First-principles data

Calculations on trigonal LiIr₂Te₄ (P-3m1) with r²SCAN+rVV10 yield a density of 9.52 g/cm³, a cohesive energy of 4.31 eV/atom and a states at Fermi level of 0.201 per eV per atom. Calculations on tetragonal ordered BeGe₀.₅Si₀.₅P₂ (I-4) with r²SCAN yield a density of 2.95 g/cm³, an energy above competing phases of 1 meV/atom and a cohesive energy of 4.11 eV/atom. Calculations on rhombohedral Ba₂Zr₇O₁₆ (R-3) with r²SCAN yield a density of 5.89 g/cm³, an energy above competing phases of 34 meV/atom and a cohesive energy of 7.21 eV/atom. With HSEsol, we obtain for PdSb32O47 (P1) a density of 5.97 g/cm³ and an energy above competing phases of 29 meV/atom. Calculations on orthorhombic CaCdHf₂O₆ (Pmc2₁) with r²SCAN yield a density of 8.01 g/cm³, an energy above competing phases of 5 meV/atom and a cohesive energy of 6.51 eV/atom. Calculations on Fe2MnGa (P4/mmm) with r²SCAN yield a density of 7.78 g/cm³, an energy above competing phases of 30 meV/atom, a cohesive energy of 3.96 eV/atom and a states at Fermi level of 0.57 per eV per atom. With r²SCAN, we obtain for monoclinic Cs₃K₂Sr₂Ta₂O₈F₃ (C2/m) a density of 4.22 g/cm³ and a cohesive energy of 5.35 eV/atom. Calculations on tetragonal SrMg₄Ge₃ (P4/mmm) with r²SCAN yield a density of 3.70 g/cm³, an energy above competing phases of 0 meV/atom, a cohesive energy of 3.00 eV/atom and a states at Fermi level of 0.10 per eV per atom. With r²SCAN+rVV10, we obtain for monoclinic Cs₂TlUCl₆ (P2₁/c) a density of 4.26 g/cm³, an energy above competing phases of 25 meV/atom and a cohesive energy of 3.90 eV/atom. With r²SCAN+U+rVV10, we obtain for monoclinic Mn₂₃V₂O₅₀ (C2/m) a density of 4.56 g/cm³ and an energy above competing phases of 96 meV/atom. Calculations on cubic Ti₃O₃N (Pm-3m) with r²SCAN+rVV10 yield a density of 4.94 g/cm³, a cohesive energy of 6.90 eV/atom and a states at Fermi level of 0.324 per eV per atom. Calculations on trigonal Zr₆CO₂ (P-31m) with r²SCAN yield a density of 6.71 g/cm³, an energy above competing phases of 71 meV/atom, a cohesive energy of 6.79 eV/atom and a states at Fermi level of 0.82 per eV per atom. Calculations on orthorhombic HfSb (Cmcm) with r²SCAN yield a density of 10.87 g/cm³, an energy above competing phases of -95 meV/atom, a cohesive energy of 5.08 eV/atom and a states at Fermi level of 0.57 per eV per atom. Calculations on hexagonal Zr₃₆Au₁₇C₁₈P (P-6m2) with GGA-PBEsol yield a density of 9.64 g/cm³, an energy above competing phases of 93 meV/atom and a states at Fermi level of 0.79 per eV per atom. With r²SCAN, we obtain for hexagonal TaCo₃ (P6₃/mmc) a density of 12.46 g/cm³, an energy above competing phases of 25 meV/atom and a states at Fermi level of 0.60 per eV per atom. In experiments on TaCo3 (α, Cu3Au type, Pm-3m), the density is 12.25 g/cm³ (X-ray density, metastable phase, X-ray diffraction). Calculations on Ni9Be2Ge2As2 (Fmm2) with r²SCAN yield a density of 8.28 g/cm³, an energy above competing phases of 42 meV/atom, a cohesive energy of 4.48 eV/atom and a states at Fermi level of 0.34 per eV per atom.